DFT results

| crystal | system | method | remark | work function Φ [eV] |
|---|---|---|---|---|
| NiSnO2Cl2 | sheet, +1.5% uniaxial strain along a shortest lattice vector | revPBE | doubtful | 5.0 |
| tantalum(IV) selenide | isolated sheet | PBE | - | 4.6 |